DFT results

formula & symmetry & functional & result \\
\hline
FeCoPd & I4mm & WC & magnetization M 1.58 μB/atom \\
hexagonal SrFI & P6$_{3}$/mmc & GGA-PBEsol & hole effective mass (harmonic mean over directions) 0.668 m₀; Voigt–Reuss–Hill shear modulus 22.93 GPa; isotropic Young's modulus in the Voigt–Reuss–Hill (VRH) scheme 58.09 GPa; elastic constant C$_{11}$ 85.71 GPa; elastic constant C$_{12}$ 38.99 GPa \\